1. Ni3S (space group Cmcm), +4.5% equibiaxial strain in (001): HSE computed electronic band gap 0.00 eV
2. Hf2VPt (space group P4/mmm): r2SCAN+SOC computed electronic band gap 0.00 eV
3. Tl3Ga3SeS2Te3 (space group P1), 2 GPa: PBEsol+D3(BJ) computed electronic band gap 0.00 eV
4. Au2NiIn (space group I4/mmm): rMS-RPBEl computed electronic band gap 0.00 eV